Simulation summary

r2SCAN predicts that L12 AlPt3 (under biaxial strain of +0.8% in the (110) plane) has a theoretical density of 17.10 g/cm^3, a ⟨dNN⟩ of 2.733 Å, a shortest center-to-vertex distance in the Pt coordination polyhedron of 2.733 Å, a first-shell Pt bond distance (max.) of 2.773 Å and a strain perpendicular to the (110) plane of -0.655 %. In the lab, unstrained AlPt3 (phase not stated) shows a density of 17.453 g/cm³ (X-ray). M08-HX gives CsKSe (P4/nmm, #129) a calculated VBM–CBM gap of 4.40 eV.